Simulation summary

formula, system, functional, remark, result
amorphous SiO₂ with 4.1 Si-CH₃ groups/nm², "C atom (in C2H5; bonded to 3 H and C) of reacted AlEt3 (split into C4H10Al (on O) and C2H5 (on Si)), θ = 0.69 nm⁻²", HSE06 ΔSCF on r2SCAN+rVV10 geometries, "its lab check passed, but had no case like this; one small patch, and a learned potential made the glass; other products may be lower", "C 1s binding energy (referenced to the vacuum level of the adsorbate-free surface, calibrated to one measured line) 290.06 eV"
"Ru(0001)-p(2×2)-O (θ = 1/4, hcp sites)", "C atom (in C6H5S; bonded to H and 2 C, and to O of the surface) of reacted PhSH (split into C6H5S (on O and Ru) and H (on Ru)), θ = 0.99 nm⁻²", r2SCAN ΔSCF on r2SCAN+rVV10 geometries, "its lab check passed, but had no case like this; other products may be lower", "binding energy of the C 1s photoemission line (zero at the Fermi level, calibrated using one measured line) 285.62 eV"